First-principles data

| compound | system | theory | remark | result |
|---|---|---|---|---|
| bare Ru(0001) slab | reaction HfCp(NMe2)3 → C11H22HfN3* + H* (by C-H scission; HfCp(NMe2)3 = (cyclopentadienyl)tris(dimethylamido)hafnium) at a full inhibitor layer of (dimethylamino)trimethylsilane (bound by SiMe3(NMe2) → SiC5H14N* + ½ H2; 1.9 per nm²), cell footprint 1.57 nm² | r2SCAN+rVV10 | not checked against measurements; the inhibitors move aside, over an unknown barrier | reaction energy to the adsorbed products, relative to the separated reactants -0.84 eV |
| clean (001) surface of C54-type TiSi₂ | reaction HfI4 → HfI3* + I*, cell footprint 1.57 nm² | r2SCAN+rVV10 | not checked against measurements; other bonds change too; the slab has a lower form | reaction energy to the adsorbed products, relative to the separated reactants -4.55 eV |
| bare Mo(110) | reaction Ru(EtCp)2 → Ru(EtCp)* + EtCp* (Ru(EtCp)2 = bis(ethylcyclopentadienyl)ruthenium) at a full inhibitor layer of acetic acid (bound by AcOH → C2H3O* + O* + ½ H2; 3.9 per nm²), 1.54 nm² cell | r2SCAN+rVV10 | not checked against measurements; a product has no bond to the surface, and might desorb; its electronic state is in doubt | reaction energy to the adsorbed products, relative to the separated reactants 0.20 eV |
| the reaction Si(CH3)(OC(CH3)(CHC(CH3)(O)))* → SiOC(CH3)(CHC(CH3)(O))* + CH3* on Ni(111) | - | r2SCAN+rVV10//rev-vdW-DF2 | not checked against measurements | reaction energy relative to isolated adsorbed species, without coadsorbate interactions 0.65 eV |
| amorphous Si₃N₄ with 4.3×10¹⁴ cm⁻² NH₂ and 4.3×10¹⁴ cm⁻² NH | reaction N-H* + HfCl4 → N-HfCl3* + HCl at a full inhibitor layer of butyltrihydroxysilane (bound by Si(nBu)(OH)3 + NH2* → SiC4H11O3* + NH3; 3.4 per nm²), cell footprint 1.16 nm² | HSE06-D3(BJ)//r2SCAN+rVV10 | not checked against measurements; its edge-sharing tetrahedra may be unusually reactive; one patch of a glass that a learned potential made; the separated products may be too high; the slab has a lower form | reaction energy from the separated reactants to the separated products 0.89 eV |
| the reaction CoCp(CO)* → Co(Cp)* + CO* on Si-terminated CoSi2(111) | - | r2SCAN+rVV10//rev-vdW-DF2 | this method puts whole depositions too far uphill | reaction energy relative to isolated adsorbed species, without coadsorbate interactions -1.20 eV |
| decomposition of CH₂CH* to C₂H₂* and H* on the Sc/Si-terminated (010) surface of ScSi indexed with c < a < b | - | r2SCAN+rVV10//rev-vdW-DF2 | not checked against measurements; the program warned about an electronic state | reaction energy relative to isolated adsorbed species, without coadsorbate interactions 0.13 eV |
| decomposition of chemisorbed or physisorbed CH₃OH to surface-bound CH₃O and H on N/Ti-terminated TiN(100) | - | optB88-vdW//rev-vdW-DF2 | not checked against measurements | reaction energy relative to isolated adsorbed species, without coadsorbate interactions -0.35 eV |
| the reaction SiFI* → SiF* + I* on Si-terminated MnP-type RhSi(011) (axes b < a < c) | - | rev-vdW-DF2 | not checked against measurements | reaction energy relative to isolated adsorbed species, without coadsorbate interactions 0.05 eV |
| the reaction SiH3SiH2SiH2* → SiH3SiH2* + SiH2* on Ni/Si-terminated NiSi(111) | - | r2SCAN+rVV10//rev-vdW-DF2 | not checked against measurements | reaction energy relative to isolated adsorbed species, without coadsorbate interactions -0.69 eV |
| MoSi₂(10-11) surface reaction CH₃F* → CH₃* + F* (hexagonal crystal structure, Si-terminated slab) | - | RPBE//rev-vdW-DF2 | not checked against measurements | reaction energy relative to isolated adsorbed species, without coadsorbate interactions -1.95 eV |
| RhCl₃(ads) → RhCl₂(ads) + Cl(ads) on the Rh(111) surface | - | RPBE//rev-vdW-DF2 | this method puts whole depositions too far uphill | reaction energy relative to isolated adsorbed species, without coadsorbate interactions -0.26 eV |
| a-SiO₂ (4.1 OH/nm²) | reaction O-[C6H15Si]* + HfCp(NMe2)3 → O-Hf(C5H5)(NMe2)2* + [C6H15Si]NMe2 (HfCp(NMe2)3 = (cyclopentadienyl)tris(dimethylamido)hafnium) at a full inhibitor layer of butyl(dimethylamino)dimethylsilane (bound by SiMe2(nBu)(NMe2) + H* → SiC6H15* + C2H7N; 2.1 per nm²), less one molecule per cell,, cell footprint 1.45 nm² | ωB97M-V//r2SCAN+rVV10 | not checked against measurements; one patch of a glass that a learned potential made; the separated products may be too high; the slab has a lower form | reaction energy from the separated reactants to the separated products -0.48 eV |
| the reaction Cu(iPr-amd)* + O* → Cu* + CH3CH(CH3)NC(CH3)(O)NCH(CH3)CH3* on Cu(111) | iPr-amd: N,N'-diisopropylacetamidinate | rev-vdW-DF2 | this method puts whole depositions too far uphill | reaction energy relative to isolated adsorbed species, without coadsorbate interactions 1.52 eV |
| bare W(110) slab | reaction [S]* + Ru(tmm)(CO)3 → [S]Ru(tmm)(CO)2* + CO (Ru(tmm)(CO)3 = tricarbonyl(trimethylenemethane)ruthenium) at a full inhibitor layer of butanethiol (bound by BuSH → C4H9* + S* + ½ H2; 2.7 per nm²), less one molecule per cell,, cell footprint 1.48 nm² | rev-vdW-DF2//r2SCAN+rVV10 | not checked against measurements; other bonds change too | reaction energy to the adsorbed products, relative to the separated reactants -2.23 eV |
| amorphous Al2O3 | reaction Al-O + NH3 → Al-NH2 + H-O of one molecule with one Al-O bond, at one 1.83 Å bond picked for a low transition state, with the attacked Al bonded to 5 O, and the leaving O to 3 Al at angles of 118° and 148° to the bond | rev-vdW-DF2 on r2SCAN+rVV10 geometries | the same calculation in r2SCAN+rVV10 missed its lab check on reaction energies; a learned potential made the glass; other bonds change too; the search is unsure in glasses with a metal; includes a lasting rearrangement of the glass | energy change on reaction, starting from the free gas and the gas-free glass (negative when favoured) 0.24 eV |